DFT results

Task: estimate the LDA result for Au5Nb3 [#229] (remark: doubtful: the cell and its end members may not have kept one structure).
Answer: mixing enthalpy (reference states: Nb and Au, both in space group Im-3m) 124.9 meV atom⁻¹